Computed values

Task: estimate the r2SCAN+SOC result for trigonal Mo₂NbSe₂Te₄ (space group #156) (at 1.5 GPa).
Answer: calculated band gap 0.00 eV

Task: estimate the DFT (PBEsol) result for Ga2O3 (space group Pbcn).
Answer: calculated band gap 2.44 eV
Measurements on Ga2O3 (phase not stated) find a band gap of 4.6 eV (probably optical gap).